Calculated properties

HSE06 run on CsTaAsPO8 in Cm (remark: doubtful: the cell and its end members may not have kept one structure) finished: energy of mixing from CsTaP2O8 and CsTaAs2O8 in the C2/m structure = 5.554 meV/atom